Computed values

Compound	System	Theory	Remark	Reactive adsorption energy from the gas (negative if exothermic) [eV]
Si(100)-(2×1) with one F on each dimer atom and adsorbed AlCl₃	coverage 0.85 per nm², reacted: split into AlFCl2 (with F from the surface, on F) and Cl (on Si), 1 Al-Cl bond opened	rev-vdW-DF2//r2SCAN+rVV10	not checked against measurements; counts from the monomer, though the vapour can be largely dimers; other products may be lower	-1.09
ClF3 adsorbed on α-cristobalite SiO2(101) with 4.9 single silanols per nm²	coverage 0.61 per nm², reacted: split into OHF2Cl (with OH from the surface, unbound) and F (on Si), 1 Cl-F bond opened	ωB97M-V//r2SCAN+rVV10	the same calculation in r2SCAN+rVV10 missed its lab check; other products may be lower	-0.95